Calculated properties

## HfIrSi2 (space group Pmn2_1)
HSE12s results
density of states within about 0.2 eV of the Fermi level: 0.294 states/eV per atom

## Fe7Co (space group R-3m)
GGA-PBEsol results
density of states within about 0.2 eV of the Fermi level: 0.871 states/eV per atom
spin polarisation near the Fermi level: 34.36 %
largest spin moment on one atom: 2.453 μB

## Ti3ZnAl3Si2 (space group P-62m)
PBEsol+SOC results
density of states within about 0.2 eV of the Fermi level: 0.648 states/eV per atom

## LaAg3Al2 (space group P6/mmm)
HSE12s+SOC results
density of states within about 0.2 eV of the Fermi level: 0.512 states/eV per atom

## Cu2VS4 (space group P-42m), +2.4% biaxial strain in the (001) plane, other dimensions held
r²SCAN+D3(BJ) results
density of states within about 0.2 eV of the Fermi level: 0.792 states/eV per atom
energy relative to the unstrained cell: 8.527 meV/atom
mean in-plane stress, positive in tension: 2.586 GPa

## Zr2NTe (space group P6_3/mmc)
LDA results
density of states within about 0.2 eV of the Fermi level: 0.381 states/eV per atom

## LaAl2Si2 (space group P-3m1), +3% biaxial strain in the (0001) plane
PBEsol+D3 results
density of states within about 0.2 eV of the Fermi level: 0.374 states/eV per atom
energy relative to the unstrained cell: 13.72 meV/atom
mean in-plane stress, positive in tension: 3.420 GPa

## Sc2In2S (space group R-3m)
GGA-PBEsol results
density of states within about 0.2 eV of the Fermi level: 0.642 states/eV per atom

## Ba2P (space group Fm-3m)
r²SCAN results
density of states within about 0.2 eV of the Fermi level: 0.611 states/eV per atom
mean Fermi velocity: 3.981 10⁵ m/s
shear modulus (Hill average): 13.19 GPa
Young's modulus (Hill average): 34.79 GPa
elastic constant C11: 65.54 GPa
elastic constant C12: 15.28 GPa

## TiAgGa2 (space group P4/mmm)
rSCAN results
density of states within about 0.2 eV of the Fermi level: 0.416 states/eV per atom
mean Fermi velocity: 5.097 10⁵ m/s

## Nb2Ru2CN (space group Pm), on the lattice of Mo2Ru2CN
HISS results
density of states within about 0.2 eV of the Fermi level: 0.420 states/eV per atom

## A15 trimolybdenum silicide (space group Pm-3n)
LDA results
remark: doubtful
density of states within about 0.2 eV of the Fermi level: 0.401 states/eV per atom